DFT results

r²SCAN+rVV10 run on amorphous SiO2 with 4.1 OH per nm², band of the bend of OH bonded to Si (the higher in wavenumber of 2 such; one mode per cell) at the reacting site before the step O-H* + HfCl4 → O-HfCl3* + HCl, 1.5 nm² cell (remark: one small patch, and a learned potential made the glass) finished: share of the named motion in the band = 68 %